{"formula": "α-cristobalite SiO2(101) with 4.9 single silanols per nm²", "case": "band of the antisymmetric N-C stretch of CH3 bonded to N (mixed with the rock of CH3 bonded to N; 3 modes per cell) at the reacting site after the step O-H* + Mo(NMe2)4 → O-Mo(NMe2)3* + HNMe2, 1.6 nm² cell", "xc": "r2SCAN+rVV10", "remark": "such values missed their lab check in r2SCAN+rVV10; the product may have lower forms", "intensity-weighted ⟨ν̃_harm⟩ [1/cm]": 1166}